Simulation summary

DFT (PBE) run on orthorhombic Ni2CoSi6 [#71], Ni_i[0] defect, relative to the pure elements, supercell of 36 atoms (remark: doubtful: it includes the strain energy of another functional's geometry) finished: ΔEf = 1.0 eV
MACE-MPA-0 (machine-learned potential) run on orthorhombic Sn2SiGeO8 [#44] finished: bulk modulus = 191 GPa
PBE+D3(BJ) run on trigonal Ga3InSe2S2 [#156], S_Se[0] defect (site 1 of 2), supercell of 32 atoms finished: mean radial displacement of the defect's first coordination shell (positive outward) = -0.036 Å, maximum host-atom displacement = 0.036 Å
SevenNet-l3i5 (machine-learned potential) run on orthorhombic Ti3ZrO8 [#65], (010) slab, 9.8 Å thick film finished: surface energy σ = 0.7 J/m^2
r2SCAN meta-GGA run on trigonal Mo4S5Te3 [#156], Ta_Mo defect (site 4 of 4), 1/16 substitution (remark: doubtful: it includes the strain energy of another functional's geometry) finished: substitution energy E_sub = 0.0 eV
HSE06 hybrid DFT run on trigonal In6SbAs2P3 [#157], Pb_In defect (next to 1 As and 3 P), dopant: Pb, 5.56% (remark: doubtful: the step to a band edge, which was taken from another method's bands, may not hold here) finished: theoretical energy gap between occupied and unoccupied states = 0.000 eV
DFT-LDA run on zincblende SnC, (110) slab, 3.6 Å slab, dangling bonds saturated with H finished: E_vac − E_VBM = 5.2 eV
PW91 run on trigonal SiC [#156], B_C defect (site 3 of 5), 1/20 substitution finished: theoretical largest energy gap near the Fermi level = 1.208 eV, theoretical energy gap between occupied and unoccupied states = 0.000 eV [observed: undoped SiC (4H, P63mc): band gap = 3.1 eV (298 K)]
DFT (PBEsol) run on tetragonal Si4C [#119], Sb_Si defect (site 5 of 5), dopant: Sb, 6.25% finished: DOS within ~0.4 eV of EF = 0.164 states/eV per atom
DFT (PBEsol) run on rhombohedral AlCoO3 [#148], (10-11) slab, 7.9 Å thick film finished: average distance from each atom to its closest neighbor = 1.816 Å, height difference between the highest and lowest nuclei in the film = 7.582 Å
PBE+D3(BJ) run on monoclinic SnTiSe4 [#10], sheet, 2-layer stack finished: average distance from each atom to its closest neighbor = 2.591 Å, thickness excluding van der Waals radii = 9.197 Å, average interlayer distance d = 6.009 Å
DFT-LDA run on orthorhombic HgCdS2 [#29] (remark: doubtful: the gap is so narrow that the bands may be crossed or inverted) finished: theoretical lowest direct band-gap energy E_dir = 0.097 eV